[HISS] La2Cu3ZnAl4 [P-4m2], neutral Zn-on-Cu antisite (4-fold site), 30-atom cell: D(E) averaged from about 0.4 eV below to about 0.4 eV above E_F = 0.407 states/eV per atom
[hybrid DFT (HSE06)] La2BiFeO6 [R3], neutral copper in an interstitial position (Cu_i), simulation box of 30 atoms: maximum displacement of a host atom from its unrelaxed position = 0.435 Å
[hybrid DFT (HSE06)] Fe5Pt2PdNi2 [Pmmm] (remark: doubtful: it includes the strain energy of another functional's geometry): formation energy from the elements = -0.3 eV atom⁻¹
[DFT (r2SCAN)] La3Pd2Si2N3 (100) surface [I4/mmm], d_slab = 3.9 Å: work function φ = 2.6 eV
[rev-vdW-DF2] ZrPt2Se4Te2 [P3m1]: D(E) averaged from about 0.4 eV below to about 0.4 eV above E_F = 0.280 states/eV per atom
[DFT-LDA] CaLa2ZrO6 [R-3], (11-20) surface, 8.9 Å film: electron affinity (EA) = 2.3 eV
[hybrid DFT (HSE06)] NiAuSn3 (110) surface [P21/c], d_slab = 9.2 Å: work function φ = 4.2 eV
[MACE-MPA-0 (machine-learned potential)] ordered PbS0.2Se0.8 [I4/m], antimony at the lead position (Sb_Pb) (next to 2 S and 4 Se), site fraction 1/15: ΔE_sub = 0.9 eV
[hybrid DFT (HSE06)] Ag5F3Br2 [C2/m]: calculated largest E_g near the Fermi energy = 1.460 eV, calculated energy gap between occupied and unoccupied states = 1.460 eV
[r2SCAN+rVV10] SnGeSe2S [P21]: hole effective mass (harmonic mean over directions) = 0.760 m₀, energy of mixing ΔE_mix (reference states: SnGeSe3 and SnGeS3, both in space group P21/c) = 5.382 meV/atom
[SOGGA] Sr2Cu [C2/m], neutral Cu vacancy, 36-atom cell, Cu-rich (remark: doubtful: it includes the strain energy of another functional's geometry): energy of formation = 0.4 eV
[DFT (r2SCAN)] Ni5Ga6 [Immm], (001) surface, 11.9 Å film: average nearest-neighbor distance ⟨d_NN⟩ = 2.424 Å, slab thickness d between the centres of the outermost atoms = 10.17 Å, shortest interatomic contact = 2.375 Å